Calculated properties

Within r²SCAN on r²SCAN+rVV10 geometries, intact adsorbed C2H4 on bare Co(0001) (coverage 1.19 per nm²) is found to have an electron work function (EWF) with adsorbate of 4.31 eV.